| crystal | space group | functional | remark | formation energy referenced to the I4/mmm phases of Pd4Ni and Pd4Pt [meV per atom] |
|---|---|---|---|---|
| orthorhombic Pd8NiPt | Cmmm, no. 65 | r2SCAN | doubtful | -1.706 |